Simulation summary

At the r2SCAN level, Ru3W (P-6m2, No. 187) shows a bulk modulus of 328 GPa. At the r2SCAN level, the (101) surface of CuGaTe4Zn2 (I-42m, No. 121) shows a surface energy of 0.44 J/m². According to r2SCAN, AlBiS2 (P2/c, No. 13) has a density of 5.65 g/cm³, an energy above competing phases of 30 meV/atom, a cohesive energy of 3.82 eV/atom and a states at Fermi level of 0.11 per eV per atom. At the r2SCAN+rVV10 level, LiPbCl3 (R3c) shows a shear modulus of 11 GPa and a Young's modulus of 28 GPa. At the PBEsol+DMFT at 600 K with a fixed double counting level, L10 MnPt shows a magnetic ions' share of the states at the poorer edge of the gap by DMFT, taken as 0 if there is no gap or a wide band sets it of 0.00 % and a mean lasting moment of the Mn atoms by DMFT of 3.93 μB. At the r2SCAN level, the (102) surface of AgAl2LiSe4 (I-4, No. 82) shows a surface energy of 0.53 J/m². At the r2SCAN level, GaN2Ti4 (Cmcm, No. 63) shows a shear modulus of 121 GPa and a Young's modulus of 300 GPa. According to r2SCAN, the (110) surface of CaCu3O12Rh4 (Im-3, No. 204) has a surface energy of 1.49 J/m². At the r2SCAN level, the (11-20) surface of Zn4TeSe3 (R3m) shows a surface energy of 0.35 J/m². At the r2SCAN level, Mg2InPN4 (Pmn21) shows a shear modulus of 84 GPa and a Young's modulus of 213 GPa. According to r2SCAN, CdCu2GeSeTe3 (Cm, No. 8) has a formation energy of -0.27 eV per atom. When Zr (α, P63/mmc) is measured, the work function is 4.05 eV. At the r2SCAN level, the (21-31) surface of omega-Zr (P6/mmm, No. 191) shows a work function of 3.35 eV. At the r2SCAN level, the (110) surface of NTiV (P4/nmm, No. 129) shows a surface energy of 2.24 J/m². At the PBEsol+DMFT at 600 K with a fixed double counting, paramagnetic level, Hf3N4Ti (Cmmm, No. 65) (double counting: fixed, bands: pbesol, kelvin: 600) shows a paramagnet's gap by DMFT of 0.0 eV, a mass enhancement by DMFT of 1.18, an electronic heat capacity coefficient γ by DMFT, per formula unit of 8.3 mJ/(mol K²), a paramagnet's largest lasting local moment along one axis by DMFT of 0.24 μB and a largest instantaneous local moment along one axis by DMFT of 1.512 μB. According to r2SCAN, the (01-12) surface of LiSr3RuO6 (R-3c) (remark: may be polar) has a surface energy of 1.49 J/m². In the lab, In2S3 (I41/amd) shows a density of 4.63 g/cm³ and a cohesive energy of 3.45 eV per atom (heats of formation). At the r2SCAN+rVV10 level, In2S3 (Imm2, No. 44) shows a density of 4.18 g/cm³, an energy above competing phases of 69 meV/atom and a cohesive energy of 3.61 eV/atom.